Calculated properties

1. Sr₆N₂BiSb (space group Fm3̄m): PBEsol transverse speed of sound in a polycrystal 2.757 km/s, elastic Debye temperature 299.5 K
2. SrBrCl (space group P4/mmm), m/n superlattice, m = 2, n = 2: HSE06 calculated band gap 5.3 eV
3. V₃N (space group P6₃22), at the lattice parameters of Co₃N: r2SCAN lowest optical phonon at the zone centre (negative if imaginary) -124.6 cm⁻¹
4. PtBa₂H₄ (space group I4/mmm): PET-OMAD-S (machine-learned potential) elastic constant C44 9.57 GPa, Poisson's ratio (Hill average) 0.330, longitudinal speed of sound in a polycrystal 2.856 km/s, transverse speed of sound in a polycrystal 1.438 km/s, elastic Debye temperature 187.9 K
5. V₂NbZrN₄ (space group Pmm2): PBEsol bulk modulus 316 GPa
6. SiS (space group Cmc2₁), +2% (010) biaxial strain: r2SCAN+D3(BJ) (remark: without LO-TO splitting) top optical phonon 582 cm-1
7. In3GaP3As (space group Cm), +2.4% biaxial strain in the (001) plane: DSH calculated smallest direct gap 0.924 eV
8. AuKCsP (space group P2₁/m), under 4 GPa pressure: TASK calculated smallest direct gap 1.445 eV
9. SrAg2Te2 (space group P-3m1): HISS+SOC volume 30 Å³/atom
10. AgRb₄H₅ (space group R3̄m): PET-MAD-S 1.6+D3(BJ) (machine-learned potential) lowest optical phonon at the zone centre (negative if imaginary) -386.3 cm⁻¹
11. Hg₅MgSSe₅ (space group Cm): HSE06 mean distance from the Hg site to its 6 nearest neighbours 3.068 Å
12. IrGe2 (space group P6/mmm): PBEsol volume 16 Å³/atom
13. MgGeN₂ (space group R3̄m), -1.5% (101̄0) biaxial strain: PET-OMAD-S (machine-learned potential) mean lattice thermal conductivity at 300 K 23.47 W/(m K), lattice thermal conductivity across the c axis at 300 K 25.98 W/(m K), lattice thermal conductivity along the c axis at 300 K 18.45 W/(m K), mean lattice thermal conductivity at 300 K with a single isotope of each element 25.09 W/(m K)
14. TiSn₂Te₆ (space group P3̄m1): rVV10 bulk modulus 32 GPa
15. La₄Se₃O₄ (space group Amm2), (010) plane strained biaxially by -2.4%, remaining dimensions unchanged: LDA energy relative to the unstrained cell 15.42 meV/atom, mean in-plane stress, positive in tension -5.387 GPa
16. CdBe₂SSe₂ (space group Cmc2₁): r2SCAN volume 19 Å³/atom
17. Cu₃CdRh₂ (space group Cmmm), at the lattice parameters of Rh₂CdZn₃: PBEsol+DMFT largest lasting moment of a d shell in the paramagnet 0.218 μB, largest instantaneous moment of a d shell 1.166 μB, mass enhancement of the quasiparticles 1.270
18. BaSn2Ge2 (space group I4/mmm): HSE06 volume 29 Å³/atom
19. Cs2ZrBr5I (space group I4mm): r2SCAN (remark: doubtful) mean electron mass 1.65 m_e
20. MgFeF6 (space group R-3), +2.4% biaxial strain in the (0001) plane: OFR2 density of states within about 0.2 eV of the Fermi level 0.577 states/eV per atom, spin polarisation near the Fermi level 100 %, largest spin moment on one atom 3.288 μB
21. ordered ZrSe₁.₅Te₀.₅ (space group P3m1): rVV10 volume 27 Å³/atom
22. Pb₅SnFe₆ (space group Imm2): SevenNet-l3i5 (machine-learned potential) bulk modulus 86 GPa
23. TaNa₃O₄ (space group C2/m): PBEsol calculated band gap 2.4 eV
24. YSc2Al2N5 (space group I4/mmm): SOGGA11 (remark: doubtful: the gap is so narrow that the bands may be inverted) mean electron mass 0.27 m_e
25. SiSH₂ (space group Cm): r2SCAN+rVV10 lowest optical phonon at the zone centre (negative if imaginary) 83.54 cm⁻¹
26. Sn₂WZrS₈ (space group C2/m): PBEsol volume 23 Å³/atom
27. CaRu2S2O4 (space group C2): PBEsol+DMFT largest lasting moment of a d shell in the paramagnet 0.766 μB, largest instantaneous moment of a d shell 1.843 μB, mass enhancement of the quasiparticles 1.592
28. ZnSn₂CdO₄ (space group Pm): LDA energy of formation -1.3 eV/atom
29. Li₅NBr₂ (space group Immm), under 12 GPa pressure: HISS calculated smallest direct gap 4.005 eV
30. HfNbC2 (space group R-3m), +1% biaxial strain in the (11-20) plane: r2SCAN phonon-limited resistivity at 300 K 24 μΩ cm
31. ordered Ge₀.₃₇₅Si₀.₆₂₅ (space group R3m): PBEsol (remark: without LO-TO splitting) top optical phonon 487 cm-1
32. SnSi4C3Ge2 (space group Cm): r2SCAN (remark: without LO-TO splitting) top optical phonon 798 cm-1